Simulation summary

At the optB88-vdW level, orthorhombic CdIn2SiAs2P2 in Fmm2, No. 42 (remark: doubtful: it includes the strain energy of another functional's geometry) shows a mixing energy relative to CdIn2SiAs4 and CdIn2SiP4 in the I-42m structure of 7.204 meV per atom.